DFT results

## Ba2Ag2Al (space group Immm)
HSE06 results
remark: without LO-TO splitting
highest Γ-point phonon frequency: 207 cm-1

## TaGaSeCl4 (space group C2)
rVV10 results
remark: without LO-TO splitting
highest Γ-point phonon frequency: 346 cm-1

## double perovskite Ba2LuTaO6
LDA results
remark: without LO-TO splitting
highest Γ-point phonon frequency: 847 cm-1

## ReMoS4 (space group Amm2)
rVV10 results
remark: without LO-TO splitting
highest Γ-point phonon frequency: 390 cm-1

## Ta3Nb4 (space group I4/mmm), -0.8% isotropic strain within the (001) plane
PBEsol results
remark: without LO-TO splitting
highest Γ-point phonon frequency: 207 cm-1

## ordered GeS0.5Se1.5 (space group Cm), (001) in-plane biaxial strain of -3.6%, no out-of-plane cell relaxation
HSE06+D3(BJ) results
remark: without LO-TO splitting
highest Γ-point phonon frequency: 436 cm-1

## TiMo2GaC2 (space group P63/mmc)
PBEsol results
remark: without LO-TO splitting
highest Γ-point phonon frequency: 730 cm-1

## MgCN2 (space group R-3m)
PBEsol results
remark: without LO-TO splitting
highest Γ-point phonon frequency: 2117 cm-1

## CsNbCl6 (space group R-3), P = 8 GPa
LDA results
remark: without LO-TO splitting
highest Γ-point phonon frequency: 400 cm-1

## CuSeO3 (space group P-1), on the lattice of AgSeO3
r2SCAN+D3(BJ) results
remark: doubtful: it relaxed to a cell whose proportions differ from the given one's by over 8%; without LO-TO splitting
highest Γ-point phonon frequency: 777 cm-1

## Cu3AlS4 (space group I-42m)
PBEsol results
remark: without LO-TO splitting
highest Γ-point phonon frequency: 424 cm-1

## PbSb2O6 (space group C2/m), on the lattice of PbV2O6
HSEsol results
remark: without LO-TO splitting
highest Γ-point phonon frequency: 874 cm-1

## ordered Hg0.5Cd0.5S (space group P3m1)
PBEsol results
remark: without LO-TO splitting
highest Γ-point phonon frequency: 291 cm-1

## ordered Sn0.8Ge0.2Te (space group R-3m)
GAM results
remark: without LO-TO splitting
highest Γ-point phonon frequency: 120 cm-1

## RbCuO (space group I4/mmm)
r2SCAN results
remark: without LO-TO splitting
highest Γ-point phonon frequency: 606 cm-1

## Ca3Sb2S4Te2 (space group R-3m), -0.75% isotropic strain within the (0001) plane
HSE06+D3(BJ) results
remark: without LO-TO splitting
highest Γ-point phonon frequency: 337 cm-1

## RbKSb2S4 (space group C2), (001) in-plane biaxial strain of +1.6%, no out-of-plane cell relaxation
r2SCAN results
remark: without LO-TO splitting
highest Γ-point phonon frequency: 338 cm-1

## BiSb3STe5 (space group Pm), +2.4% uniaxial strain along [001], other dimensions held
r2SCAN+D3(BJ) results
remark: without LO-TO splitting
highest Γ-point phonon frequency: 185 cm-1

## In6P4SbAs (space group Cm)
SevenNet-0 (machine-learned potential) results
remark: without LO-TO splitting
highest Γ-point phonon frequency: 304 cm-1

## CaMgPO4F (space group C2/c), applied [100]–[010] shear of +2.25%
r2SCAN results
remark: without LO-TO splitting
highest Γ-point phonon frequency: 1066 cm-1

## Fr3Cs3H2Cl4 (space group C2/m)
PBEsol results
remark: without LO-TO splitting
highest Γ-point phonon frequency: 554 cm-1

## AcRhH6 (space group R-3m), -3% isotropic strain within the (0001) plane
PBEsol results
remark: without LO-TO splitting
highest Γ-point phonon frequency: 1962 cm-1

## La2PtAu (space group R-3m)
HSE06 results
remark: without LO-TO splitting
highest Γ-point phonon frequency: 130 cm-1

## K2VBr3F (space group Immm)
HSE06 results
remark: not the ground state; without LO-TO splitting
highest Γ-point phonon frequency: 379 cm-1